Formula; Symmetry; System; Functional; Remark; Electron effective mass [m₀]
wurtzite magnesium selenide; P63mc, no. 186; +5.4% shear strain between [0001] and [11-20]; WC; -; 0.19
ZrSiC2; P63mc; -2.25% uniaxial strain along [0001]; r2SCAN+D3(BJ); -; 0.52
ordered YSc1.5Ga0.5N3; C2/m, no. 12; -; PBE; -; 0.29
ordered CsAlBr1.5Cl1.5; Fmm2, no. 42; on the lattice of Cs2Tl2Br3Cl3; PBEsol; doubtful: a control may not isolate what it is meant to, or may not be quite as described; 0.49
ordered GeS0.5Se0.5; -; freestanding sheet, -1% biaxial strain in its plane; PBE; doubtful; 0.18
ordered InGa0.5Al0.5S3; P-6m2, no. 187; at 2 GPa; GLLB-SC; -; 0.20
aluminum nitride; -; +2% uniaxial strain along [0001], other dimensions held; PBEsol; -; 0.29
ScTaPd2Si2; R3m; -; PBE; -; 1.01
S4 Se3 Zn7; R3m, no. 160; +1.6% biaxial strain in the (0001) plane, other dimensions held; PBEsol; -; 0.13
C5 Hf2 Si3; R3m, no. 160; -; PBE; -; 0.74
Al1 B3 N4; Pmm2, no. 25; at 0.5 GPa; GFN1-xTB (tight binding); doubtful: it relaxed to a cell whose proportions differ from the given one's by over 8%; 1.35
Cd1 O3 Sn2; C2/m, no. 12; +2.4% uniaxial strain along [010], other dimensions held; PBE; -; 0.44
Be1 Cd1 Se2 Te2 Zn2; Cmm2, no. 35; -; PBE; -; 0.11
ordered Sn0.5Ge0.25Si0.25O2; Pm, no. 6; +1.5% biaxial strain in the (001) plane, other dimensions held; LDA; -; 0.21
CdZn4Se5; R3m; -; LAK; -; 0.15
CdGa2O4; R3m; +3% shear strain between [1-100] and [0001]; PBEsol; -; 0.21